Simulation summary

Within evGW0@PBEsol, PbZr3Ba4O12 (Im-3m) is found to have a calculated minimum vertical band gap of 3.701 eV.
MgTiRhAl (F-43m) was studied in PET-OMAD-S+D3(BJ) (machine-learned potential), where its E_f equals -0.55 eV/atom.
Within r2SCAN, GaHg2AgSe3S (Cm) is found to have a lowest zone-centre optic mode frequency (negative when imaginary) of 18.27 cm-1.
CGe3 (P-4m2) was studied in WC, where its E_f equals 0.53 eV/atom.
Within LDA, ordered Sn0.5Ge0.5Se0.5S0.25Te0.25 (Pm) is found to have an average electron effective mass of 0.43 m₀.
Within TM, InAuPd4 (C2/m) (at a pressure of 9 GPa) is found to have an electronic DOS in a window of about ±0.2 eV centered on the Fermi energy of 0.445 states/eV per atom.
Within PBEsol, Al5In2P3As4 (R3m) (-1.5% uniaxial strain parallel to [0001]) (remark: without LO-TO splitting) is found to have an ω_max(Γ) of 453 cm-1.
Within DD-RSH-CAM, Ba5Sb2OSe (P4/mmm) is found to have a calculated band gap of 1.33 eV.
BiInY6O2 (Fm-3m) was studied in AM05, where its electronic DOS in a window of about ±0.2 eV centered on the Fermi energy equals 0.916 states/eV per atom.
NiCuPt10 (Imm2) was studied in PBEsol, where its alloy formation enthalpy from the P-62m parent compounds Pt5Ni and Pt5Cu equals 0.636 meV/atom, its Poisson's ratio νH in the Hill approximation equals 0.384, its longitudinal acoustic velocity (polycrystalline average) equals 4.229 km s⁻¹, its transverse wave speed cT in a polycrystalline solid equals 1.835 km s⁻¹ and its Debye temperature ΘD from the average sound velocity equals 252.9 K.
Within PET-OMat-S (machine-learned potential), RuSbAs (Pmn2_1) is found to have a cell volume per atom of 19.5 A^3/atom.
HfS2 (R-3m) was studied in LDA, where its calculated band gap equals 0.55 eV. In experiments on HfS2 (P-3m1), the band gap is 2.0 eV (indirect).
MgAs4O8 (P-1) was studied in PBEsol+D3(BJ) (remark: doubtful), where its hole eff. mass (directional harmonic avg.) equals 1.538 m₀.
Within PBEsol, LaHg3Al (I4mm) (+0.5% biaxial strain in the (001) plane) is found to have a lowest zone-centre optic mode frequency (negative when imaginary) of 31.63 cm-1.
Within HSE06, Ni5V (Cmmm) is found to have a lowest zone-centre optic mode frequency (negative when imaginary) of 169.6 cm-1.
Within r²SCAN+D3(BJ), MoTiS2Te2 (P3m1) ([11-20], [0001] shear strain component = +1.5%) is found to have a calculated band gap of 0.00 eV.
Within PBEsol, Cu2MgSiSeTe3 (Cm) ((001) plane strained biaxially by +1.5%) is found to have a total energy per atom referenced to zero strain of 2.218 meV/atom and an average in-plane normal stress (+ tensile, − compressive) of 0.914 GPa.
BaAu2Ga2 (I4/mmm) was studied in PBEsol, where its bulk resistivity × MFP, basal plane equals 9.253 10⁻¹⁶ Ω m², its c-axis resistivity–mean free path product equals 26.99 10⁻¹⁶ Ω m², its Poisson's ratio νH in the Hill approximation equals 0.375, its longitudinal acoustic velocity (polycrystalline average) equals 3.127 km s⁻¹, its transverse wave speed cT in a polycrystalline solid equals 1.397 km s⁻¹ and its Debye temperature ΘD from the average sound velocity equals 166.4 K.
Cu4SnSb10 (R3m) was studied in PBEsol (remark: without LO-TO splitting), where its ω_max(Γ) equals 222 cm-1.
HgMnS2 (P3m1) was studied in LDA, where its total magnetic moment per atom equals 1.22 Bohr magnetons per atom.
LiO8 (F222) was studied in HSE06, where its calculated band gap equals 0.00 eV.
Within rigid-ion Morse (force field), gahnite (Al2ZnO4) ((001) plane strained biaxially by -1.5%) is found to have a total energy per atom referenced to zero strain of 3.138 meV/atom and an average in-plane normal stress (+ tensile, − compressive) of -3.672 GPa.
ordered Sn0.25Ge0.25Si0.5O2 (Immm) was studied in PET-OMAD-S (machine-learned potential), where its compression modulus equals 245 GPa.
Ti3Ta3N4 (P4mm) (using the Ta3W3N4 cell parameters) was studied in PBEsol, where its electronic DOS in a window of about ±0.2 eV centered on the Fermi energy equals 0.472 states/eV per atom.
galena (PbS) (Fm-3m) ([110], [001] shear strain component = +4.5%) was studied in LDA, where its lowest zone-centre optic mode frequency (negative when imaginary) equals 63.61 cm-1.
FePtCo (Imm2) was studied in PBEsol, where its Poisson's ratio νH in the Hill approximation equals 0.336, its longitudinal acoustic velocity (polycrystalline average) equals 4.984 km s⁻¹, its transverse wave speed cT in a polycrystalline solid equals 2.480 km s⁻¹ and its Debye temperature ΘD from the average sound velocity equals 357.4 K.
Within r²SCAN+SOC, ordered Hf0.25Zr0.5Ti0.25N (P-6m2) is found to have an E_f of -1.83 eV/atom.
Within PBEsol, ordered In0.25Ga0.75P0.75Sb0.25 (P3m1) is found to have an E_f of -0.22 eV/atom.
Within r2SCAN, ZnBeTe2 (P-4m2) (+1.6% uniaxial strain parallel to [110]) is found to have a cell volume per atom of 25.7 A^3/atom.
ordered Sn0.75Ge0.25S (Pm) was studied in rVV10, where its lowest zone-centre optic mode frequency (negative when imaginary) equals 37.50 cm-1.
Within HSE06, ZnSe (+1.5% uniaxial strain parallel to [001]) is found to have a calculated band gap of 2.38 eV. Measurements on unstrained ZnSe (F-43m) find a band gap of 2.6 eV (300 K).
Within r2SCAN, Zn2CdSe2Te (P3m1) is found to have a direction-averaged lattice contribution to the thermal conductivity at 300 K of 4.342 W/mK, a κL perpendicular to c at 300 K of 4.633 W/mK, a lattice thermal conductivity κL along c at 300 K of 3.759 W/mK and an orientation-averaged phonon thermal conductivity at 300 K for isotopically pure material of 4.449 W/mK.